Q: What does DFT (r2SCAN) give for LaMg3 in P63/mmc (remark: metallic, and in good metals electrons carry most of the heat)?
A: The electronic thermal conductivity by Wiedemann Franz at 300 K is 6.7 W/(m K), the bulk over shear modulus is 2.41, the longitudinal sound speed is 4.22 km/s, the transverse sound speed is 2.18 km/s, the mean sound speed is 2.44 km/s, the Debye temperature is 241 K and the minimum lattice thermal conductivity is 0.52 W/(m K).

Task: estimate the DFT (r2SCAN) result for ScRhCuSi$_{2}$ (scandium rhodium copper silicide) in I$\bar{4}$m2, #119 (remark: metallic, and in good metals electrons carry most of the heat).
Answer: electronic thermal conductivity by Wiedemann Franz at 300 K 31 W/(m K), bulk over shear modulus 2.60, longitudinal sound speed 6.20 km/s, transverse sound speed 3.13 km/s, mean sound speed 3.51 km/s, Debye temperature 424 K and minimum lattice thermal conductivity 1.1 W/(m K)

Q: What does r2SCAN+rVV10 give for Sr2CuAl in R3m (remark: metallic, and in good metals electrons carry most of the heat)?
A: The electronic thermal conductivity by Wiedemann Franz at 300 K (r2SCAN) is 17 W/(m K), the bulk over shear modulus is 2.77, the longitudinal sound speed is 3.12 km/s, the transverse sound speed is 1.54 km/s, the mean sound speed is 1.73 km/s, the Debye temperature is 160 K and the minimum lattice thermal conductivity is 0.33 W/(m K).

Q: What does DFT (r2SCAN) give for the Zr-Ag-Zn compound ZrAgZn$_{2}$ in Fm$\bar{3}$m, #225 (remark: metallic, and in good metals electrons carry most of the heat)?
A: The electronic thermal conductivity by Wiedemann Franz at 300 K is 26 W/(m K), the bulk over shear modulus is 2.63, the longitudinal sound speed is 4.57 km/s, the transverse sound speed is 2.30 km/s, the mean sound speed is 2.58 km/s, the Debye temperature is 301 K and the minimum lattice thermal conductivity is 0.78 W/(m K).